First-principles data

Crystal  System  Method  Remark  Result
methylated amorphous SiO2 with 2.8 Si-CH3/nm² and 1.4 OH/nm² (model of SiOCH)  reaction O-H* + Ru(tmm)(CO)3 → O-Ru(CO)3(tmm·H)* (Ru(tmm)(CO)3 = tricarbonyl(trimethylenemethane)ruthenium) at a full inhibitor layer of acetic acid (bound by AcOH + OH* → C2H3O2* + H2O; 0.7 per nm²), lateral cell area 1.45 nm², under 10 Pa of gas  transition-state theory on optB88-vdW//r2SCAN+rVV10  not checked against measurements; one patch of a glass that a learned potential made; the product can fall back, so it assumes a further step that takes 1 s; the slab may have a lower form; with estimated vibrations  log10 of the net rate per site in s⁻¹ at 150 °C, for this reaction in the absence of competing ones -25.7; log10 of the net rate per site in s⁻¹ at 250 °C, for this reaction in the absence of competing ones -23.4; log10 of the net rate per site in s⁻¹ at 350 °C, for this reaction in the absence of competing ones -21.9
OH-terminated amorphous Al2O3 (7.2 OH nm⁻²)  reaction WCl5 → WCl4* + Cl*, lateral cell area 1.11 nm², under 10 Pa of gas  transition-state theory on rev-vdW-DF2//r2SCAN+rVV10  this method missed its lab check on sticking probabilities; a higher saddle may lie on the way; an unconfirmed saddle; includes a surface proton's move; one patch of a glass that a learned potential made; other bonds change too; the adsorbed molecule has a nearly broken bond; the product can fall back, so it assumes a further step that takes 1 s; the product is barely a minimum; the slab has a lower form; with estimated vibrations  log10 of the net rate per site in s⁻¹ at 150 °C, for this reaction in the absence of competing ones -5.8; log10 of the net rate per site in s⁻¹ at 250 °C, for this reaction in the absence of competing ones -4.6; log10 of the net rate per site in s⁻¹ at 350 °C, for this reaction in the absence of competing ones -4.0; log10 of the net rate per site in s⁻¹ at 450 °C, for this reaction in the absence of competing ones -5.1
amorphous Si3N4 with 4.3 NH2 and 4.3 NH per nm²  reaction N-H* + SiH3(NSi2H6) → N-SiH2(NSi2H6)* + H2, 1.16 nm² cell, gas at 10 Pa  transition-state theory on ωB97M-V//r2SCAN+rVV10  r2SCAN+rVV10 missed its lab check on sticking probabilities; a lower path may exist; an unconfirmed saddle; its edge-sharing tetrahedra may be unusually reactive; one patch of a glass that a learned potential made; the slab has a lower form; with estimated vibrations  log10 of the net rate per site in s⁻¹ at 150 °C, for this reaction in the absence of competing ones -6.8; log10 of the net rate per site in s⁻¹ at 250 °C, for this reaction in the absence of competing ones -5.7; log10 of the net rate per site in s⁻¹ at 350 °C, for this reaction in the absence of competing ones -5.0; log10 of the net rate per site in s⁻¹ at 450 °C, for this reaction in the absence of competing ones -4.5
amorphous HfO2 with 6.7 OH per nm²  reaction O-H* + Hf(MeCp)2Me(OMe) → O-Hf(MeCp)2(OMe)* + CH4 (Hf(MeCp)2Me(OMe) = methoxo(methyl)bis(methylcyclopentadienyl)hafnium) at a full inhibitor layer of butylphosphonic acid (bound by BuPO3H2 + OH* → PC4H10O3* + H2O; 3.3 per nm²), less one molecule per cell,, 1.19 nm² cell, gas at 10 Pa  transition-state theory on optB88-vdW//r2SCAN+rVV10  not checked against measurements; a product has no bond to the surface, and might desorb; a surface atom is drawn up, over an unknown barrier; an unconfirmed saddle; one patch of a glass that a learned potential made; the separated products may be too high; with estimated vibrations  log10 of the net rate per site in s⁻¹ at 150 °C, for this reaction in the absence of competing ones 1.2; log10 of the net rate per site in s⁻¹ at 250 °C, for this reaction in the absence of competing ones 1.9; log10 of the net rate per site in s⁻¹ at 350 °C, for this reaction in the absence of competing ones 1.1
clean (110) facet of W  reaction HfCp(OMe)3 → C8H13HfO3* + H* (by C-H scission; HfCp(OMe)3 = (cyclopentadienyl)trimethoxohafnium) at a full inhibitor layer of aniline (bound by aniline → C6H6N* + ½ H2; 2.0 per nm²), lateral cell area 1.48 nm², under 10 Pa of gas  transition-state theory on r2SCAN+rVV10  not checked against measurements; assumes that the H is carried off; with estimated vibrations  log10 of the net rate per site in s⁻¹ at 150 °C, for this reaction in the absence of competing ones 1.0; log10 of the net rate per site in s⁻¹ at 250 °C, for this reaction in the absence of competing ones -0.6; log10 of the net rate per site in s⁻¹ at 350 °C, for this reaction in the absence of competing ones -1.7
bare Cu(111)  reaction [C4H9O3P]H* + Hf(MeCp)2Me(OMe) → [C4H9O3P]Hf(MeCp)2(OMe)* + CH4 (Hf(MeCp)2Me(OMe) = methoxo(methyl)bis(methylcyclopentadienyl)hafnium) at a full inhibitor layer of butylphosphonic acid (bound by BuPO3H2 → PC4H10O3* + ½ H2; 5.4 per nm²), 1.48 nm² cell, gas at 10 Pa  transition-state theory on rev-vdW-DF2//r2SCAN+rVV10  not checked against measurements; from a constrained structure, not a true saddle; the final products' energy is unknown; with estimated vibrations  log10 of the net rate per site in s⁻¹ at 150 °C, for this reaction in the absence of competing ones -57.3; log10 of the net rate per site in s⁻¹ at 250 °C, for this reaction in the absence of competing ones -46.8; log10 of the net rate per site in s⁻¹ at 350 °C, for this reaction in the absence of competing ones -39.6
clean (0001) facet of Ru  reaction acetone → C3H5O* + H* (by C-H scission), lateral cell area 1.01 nm², under 10 Pa of gas  transition-state theory on optB88-vdW//r2SCAN+rVV10  r2SCAN+rVV10 missed its lab check on sticking probabilities; assumes that the H is carried off  log10 of the net rate per site in s⁻¹ at 150 °C, for this reaction in the absence of competing ones 4.5; log10 of the net rate per site in s⁻¹ at 250 °C, for this reaction in the absence of competing ones 4.2; log10 of the net rate per site in s⁻¹ at 350 °C, for this reaction in the absence of competing ones 3.6; log10 of the net rate per site in s⁻¹ at 450 °C, for this reaction in the absence of competing ones 3.0
bare TiN(100)  reaction [CO2]H* + RuO4 → [CO2]ORuO2(OH)* at a full inhibitor layer of HCOOH (bound by HCOOH → CHO2* + ½ H2; 5.6 per nm²), 1.78 nm² cell, gas at 10 Pa  transition-state theory on optB88-vdW//r2SCAN+rVV10  not checked against measurements; its electronic state is in doubt; the adsorbed precursor is ionized, so this holds only at about one per cell; with estimated vibrations  log10 of the net rate per site in s⁻¹ at 150 °C, for this reaction in the absence of competing ones 2.2; log10 of the net rate per site in s⁻¹ at 250 °C, for this reaction in the absence of competing ones 1.7; log10 of the net rate per site in s⁻¹ at 350 °C, for this reaction in the absence of competing ones 1.3